Simulation summary

## Te2As2Se (#166)
HSE06+D3(BJ) results
computed band gap: 0.78 eV
measured: Te2As2Se (amorphous): optical gap = 0.83 eV (298 K, glass; edge at 15% transmission, 0.178 cm thick (absorption about 8 cm-1), optical transmission)

## Cu2HgSnSeTe3 (#8)
GGA-PBEsol results
DOS within ~0.2 eV of E_F: 0.084 states/eV per atom

## Pb3Cd2S5 (#139), ε_biax = +1.5% in the (100) plane
TASK results
computed E_g^dir: 1.777 eV

## Cd2As3I (#15), ε_biax = +1% in the (010) plane
r²SCAN results
harmonic mean of the directional hole effective masses: 0.575 m₀
ΔE vs. the undeformed cell: 0.946 meV atom⁻¹
half-trace of the in-plane stress tensor (compression negative): 0.666 GPa